Calculated properties

Within harmonic transition-state theory on r²SCAN+rVV10//rev-vdW-DF2, C<sub>2</sub>H<sub>4</sub>(ads) → CH<sub>2</sub>CH(ads) + H(ads) on the Ir(100) surface (remark: the same calculation in rev-vdW-DF2 missed its lab check on barriers) is found to have a log10 k<sub>f</sub>(200 °C) in s⁻¹ of 12.3, a log10 k<sub>f</sub>(300 °C) in s⁻¹ of 12.3, a log10 k<sub>f</sub>(400 °C) in s⁻¹ of 12.3, a common logarithm of the rate constant of the back reaction in s⁻¹ per site, at 300 °C and unit coverages of 5.9 and a log10 of the reactive sticking probability at 300 °C of 0.0.

the reaction Ru(CH2CHCHCH2)(PhEt)* → Ru(cyclo[C(CHCH3)CHCHCHCHCH])(CH2CHCHCH2)* + H* on Ru(0001) precovered with 10.1 H per nm² (1.59 nm² cell, PhEt: ethylbenzene) was studied in harmonic transition-state theory on r²SCAN+rVV10//rev-vdW-DF2 (remark: the same calculation in rev-vdW-DF2 missed its lab check on clean surfaces' barriers; an adsorbate's ring lies on the surface, and has nearly left its metal; the search may have missed a lower arrangement of the layer; may be too fast, as any rise to the separated fragments isn't counted), where its log10 k<sub>f</sub>(200 °C) in s⁻¹ equals 9.2, its log10 k<sub>f</sub>(300 °C) in s⁻¹ equals 9.8 and its log10 k<sub>f</sub>(400 °C) in s⁻¹ equals 10.2.

Within harmonic transition-state theory on rev-vdW-DF2, the reaction Rh(C2H4)2(acac)* → Rh(CH3C(O)CHC(CH2)O)(C2H4)2* + H* on Rh(111) precovered with 10.2 H per nm² (1.57 nm² cell, acac: acetylacetonate) (remark: this method missed its lab check on clean surfaces' barriers; may be too fast, as any rise to the separated fragments isn't counted) is found to have a log10 k<sub>f</sub>(200 °C) in s⁻¹ of 9.1, a log10 k<sub>f</sub>(300 °C) in s⁻¹ of 9.8 and a log10 k<sub>f</sub>(400 °C) in s⁻¹ of 10.3.